Computed values

Formula; Space group; Case; Theory; Remark; Fermi contact term for ⁶⁹Ga [MHz]; Axial hyperfine coupling constant b of ⁶⁹Ga (with A∥ = a + 2b) [MHz]
wurtzite gallium mononitride; P6_3mc; nitrogen-site silicon (Si_N), charge 0, spin 1/2, about C1 symmetry, nucleus: Ga with 3 N at 1.95 Å and 1 Si at 2.22 Å, 2.22 Å from the atom with the most spin; r²SCAN on HSE06 geometries; "the isotropic part lacks core polarization; in a test radical the isotropic part was over 25% off the all-electron value"; -56.5; -2.44
β-gallium sesquioxide; -; native oxygen interstitial next to a native oxygen interstitial (O_i–O_i), charge +1, spin 1/2, about C1 symmetry, nucleus: Ga with 6 O at 1.92 to 2.08 Å, 2.94 Å from the atom with the most spin; DD-PBE0 on HSE06 geometries; "this charge is never the stable one; the isotropic part lacks core polarization"; -17.9; 0.10
InGaZnO4; P2/m; N on O's site next to a vacancy of O, Ga and Zn ordered in rows, charge 0, spin 1/2, on the O site with 2 Ga and 2 Zn at a mean 1.99 Å and the O site with 2 Ga and 2 Zn at a mean 2.03 Å, about C1 symmetry, nucleus: Ga with 4 O at 1.90 to 2.07 Å, with the most spin; HSE; "this charge is never the stable one; the isotropic part lacks core polarization"; 1528; 48.7